First-principles data

| crystal | case | method | remark | result |
|---|---|---|---|---|
| isolated slab with 8 metal-atom layers built from bulk non-polar Pbcn ZrO2 in the (101) orientation | pristine surface, indexed using lattice parameters 5.0, 5.6 and 5.2 Å | one-shot HSE06 on r2SCAN+rVV10 orbitals and geometries | not checked against measurements; the Pbcn crystal isn't quite a minimum; the film left that phase as it relaxed, and what it became depends on the search; the k-mesh can miss a band edge | mean ionization potential (IP) of the top and bottom surfaces 7.38 eV; χ (mean of both faces) 1.85 eV; calculated energy band gap (counting any surface states) 5.54 eV |
| rhombohedral HfO2 (111) slab model (space group R3, No. 146, 5 cation layers, no substrate) | indexed on a 5.1 × 5.1 × 5.1 Å cell, in-plane lattice relaxed, with areas as cut, bare, faces named by its polarization as cut | one-shot HSE06 on r2SCAN+rVV10 orbitals and geometries | not checked against measurements; the film left that phase as it relaxed, and what it became depends on the search; the k-mesh can miss a band edge | ionization potential E_vac − E_VBM at the positively polarized surface 5.71 eV; ionisation energy I of the surface with negative bound charge 8.11 eV; EA (positive polar face) 1.70 eV; electron affinity of the negative polar surface 4.11 eV; calculated energy band gap (counting any surface states) 4.00 eV |